DFT results

Within transition-state theory on HSE06-D3(BJ)//r²SCAN+rVV10, tricarbonyl(2,3-dimethylbutadiene)ruthenium adsorbed on a full inhibitor layer of butylphosphonic acid (bound by BuPO3H2 + OH* → PC4H10O3* + H2O; 3.4 per nm²) on amorphous SiO2 with 4.1×10¹⁴ OH/cm² (surface cell area 1.45 nm²) (remark: not checked against measurements; one patch of a glass that a learned potential made; the slab has a lower form; with estimated vibrations) is found to have a base-10 logarithm of the rate constant for desorption of the intact molecule in s⁻¹ at 150 °C of 12.0.